We ran DFT (PBEsol) on Ta5TiC6 (C2/m) and found that its enthalpy of formation is -0.74 eV/atom.
We ran DFT (PBEsol) on InGaNAs (P3m1) (remark: doubtful: it includes the strain energy of another functional's geometry) and found that its enthalpy of formation is 0.18 eV/atom.
When K₂Ni₄O₇ (P3̄1m) is calculated with PBE+U, the enthalpy of formation is -1.09 eV/atom.
We ran SCAN on MgSb₂O₅ (Cmcm) (remark: doubtful: it includes the strain energy of another functional's geometry) and found that its enthalpy of formation is -1.72 eV/atom.